{"compound": "gaseous TeCl(NHtBu)⁺", "system": "doublet, cation of: (tert-butylamido)chlorotellurium", "method": "ωB97X-D3(BJ)", "remark": "the ion is at best metastable", "distance between Te and Cl [angstrom]": 2.262, "distance between Te and N [angstrom]": 1.929, "angle subtended at Te by Cl and N [degrees]": 95}